First-principles data

vacancy-compensated Y-doped HfO₂ in the antipolar Pbca structure, 12.5% Y on cation sites, 3.12% V_O on O sites (on a (001) polar-phase template at 0% epitaxial strain, in its own energetically favored orientation, one Hf₂₈Y₄O₆₂ quasirandom configuration) was studied in HSE06 on r2SCAN+rVV10 geometries (remark: not checked against measurements), where its highest occupied state relative to that of the polar Pca2_1 film (anion alignment) equals -0.07 eV and its conduction-band-minimum shift from the polar Pca21 film's value, anion-aligned equals -0.03 eV.
antipolar orthorhombic Pbca ZrO₂ with 3.12% uncompensated O vacancies on the O sites (epitaxially constrained to the polar phase's -2% biaxially strained (001) plane, in its own most stable orientation, Zr₃₂O₆₂ cell) was studied in HSE06 on r2SCAN+rVV10 geometries (remark: not checked against measurements), where its highest occupied state relative to that of the polar Pca2_1 film (anion alignment) equals 0.14 eV and its conduction-band-minimum shift from the polar Pca21 film's value, anion-aligned equals -0.26 eV.